{"compound": "adsorbate-free Mo (110) facet", "system": "Si atom (bonded to 4 Mo of the surface) of reacted SiI4 (split into Si (on Mo) and 4 × I (on Mo)), areal coverage of 0.89 per square nanometer", "method": "PBEsol ΔSCF on r²SCAN+rVV10 geometries", "remark": "its lab check passed, but had no case like this; other products may be lower", "Si 2p3/2 binding energy (referenced to the Fermi level, calibrated to one measured line) [eV]": 98.47}